Computed values

crystal	symmetry	case	method	remark	result
alpha-Al2O3	R-3c	interstitial Cu, charge +3, spin 1, about S6 symmetry	r2SCAN on HSE06 geometries	-	summed spin population Σρ(Al) -0.01 electrons; summed spin population Σρ(Cu) 0.94 electrons; summed spin population Σρ(O) 1.06 electrons
AlN (aluminium nitride)	-	N on the Al site, spin-1/2 center with charge -1, near-Cs symmetry	DD-PBE0 on HSE06 geometries	-	summed spin population Σρ(Al) 0.08 electrons; summed spin population Σρ(N) 0.92 electrons
Si (elemental silicon)	-	Fe in an interstitial position neighboring an Al substitutional, defect charge +1, total spin 2, approximate point group Cs	r2SCAN on HSE06 geometries	-	summed spin population Σρ(Al) 0.10 electrons; summed spin population Σρ(Fe) 2.80 electrons; summed spin population Σρ(Si) 1.11 electrons
β-Si3N4	P63/m	Al on Si's site next to C on N's site, charge +1, spin 1/2, on the N site with 3 Si at a mean 1.73 Å, about C1 symmetry	DD-PBE0 on HSE06 geometries	-	summed spin population Σρ(Al) 0.07 electrons; summed spin population Σρ(C) 0.60 electrons; summed spin population Σρ(N) 0.28 electrons; summed spin population Σρ(Si) 0.05 electrons
Si2N2O (disilicon dinitride oxide)	Cmc21, no. 36	H in an interstitial position neighboring Si-site Al, spin-1/2 center with charge +1 and roughly C1 symmetry	HSE06	-	summed spin population Σρ(Al) 0.00 electrons; summed spin population Σρ(H) 0.00 electrons; summed spin population Σρ(N) 0.93 electrons; summed spin population Σρ(O) 0.08 electrons; summed spin population Σρ(Si) -0.01 electrons
InGaZnO4	P2/m	Al on Ga's site next to interstitial O, Ga and Zn ordered in rows, charge +1, spin 1/2, about Cs symmetry	PBEsol on HSE06 geometries	-	summed spin population Σρ(Al) 0.00 electrons; summed spin population Σρ(Ga) 0.00 electrons; summed spin population Σρ(In) 0.01 electrons; summed spin population Σρ(O) 0.98 electrons; summed spin population Σρ(Zn) 0.01 electrons
alpha-quartz silicon(IV) oxide	-	H in an interstitial position neighboring Si-site Al, spin-1/2 center with charge +1 and roughly C1 symmetry	r2SCAN on HSE06 geometries	HSE06, which gave the structure, may spread the hole too far	summed spin population Σρ(Al) -0.01 electrons; summed spin population Σρ(H) 0.00 electrons; summed spin population Σρ(O) 1.03 electrons; summed spin population Σρ(Si) -0.02 electrons
monoclinic hafnium(IV) oxide	-	H in an interstitial position neighboring Hf-site Al, spin-1/2 center with charge -1 and roughly C1 symmetry	r2SCAN on HSE06 geometries	this charge is never the stable one	summed spin population Σρ(Al) 0.00 electrons; summed spin population Σρ(H) 0.01 electrons; summed spin population Σρ(Hf) 0.64 electrons; summed spin population Σρ(O) 0.35 electrons